DFT-r2SCAN run on orthorhombic Ca3Ga8 (Immm, #71), (001) plane strained biaxially by +2% finished: volume per atom = 22 Å3/atom
DFT (LDA) run on monoclinic ordered Mg0.5Zn0.5Se (Cm, #8), -2.4% axial strain in the [001] direction finished: hole conductivity effective mass (directional harmonic mean) = 0.367 m_e
DFT-PBEsol run on Sr4ZrTi3O12 (Pmmm), at 6 GPa finished: volume per atom = 12 Å3/atom
BLYP run on orthorhombic Ca2GeO4 (Pbam, #55) finished: hole conductivity effective mass (directional harmonic mean) = 1.984 m_e
DFT-PBE run on rhombohedral ScGa2AlO6 (R3, #146) finished: single-crystal elastic constant C13 = 111.4 GPa, single-crystal elastic constant C33 = 310.3 GPa, single-crystal elastic constant C44 = 80.68 GPa, Poisson's ratio from the Hill-averaged bulk and shear moduli = 0.300, isotropic aggregate VP = 7.923 km s⁻¹, polycrystalline transverse sound velocity = 4.232 km s⁻¹
DFT-PBEsol run on monoclinic Li7VAs4 (C2/c, #15) finished: cell parameter a = 13.27 Å, unit-cell edge length b = 6.016 Å, c-axis length = 11.91 Å, D_calc = 3.122 g/cc, ⟨dNN⟩ = 2.483 Å, conventional unit cell angle β = 116.7 deg
DFT-PBE run on ZnAl2O4 spinel (Fd-3m, #227), (001) plane strained biaxially by -1.5% (remark: doubtful) finished: hole conductivity effective mass (directional harmonic mean) = 0.897 m_e
DFT (LDA) run on monoclinic RuCoNi2Si8 (P2/m, #10), (001) in-plane biaxial strain of -3%, no out-of-plane cell relaxation finished: computed energy band gap = 0.0 eV
AM05 run on orthorhombic CoAgCu2 (Pmm2, #25), -0.8% axial strain in the [001] direction finished: net spin moment = 0.4 μ_B/atom
DFT-HSE06 run on wurtzite GaAs (P63mc) finished: computed minimum direct band gap = 1.170 eV [lab value: GaAs (zincblende, F-43m): band gap 1.42 eV (298 K)]
GW (G₀W₀@PBE) run on trigonal YGaInN3 (P3m1, #156) finished: computed energy band gap = 1.8 eV
DFT-PBE run on tetragonal Sr2BiH (P4/mmm, #123) (remark: doubtful: differences from other cells or methods may come from unequal k-meshes, smearings or other settings) finished: G_Hill = 21.20 GPa, polycrystalline Young's modulus (Hill) = 51.11 GPa, single-crystal elastic constant C11 = 56.85 GPa, single-crystal elastic constant C12 = 20.74 GPa, single-crystal elastic constant C13 = 10.03 GPa, single-crystal elastic constant C33 = 65.10 GPa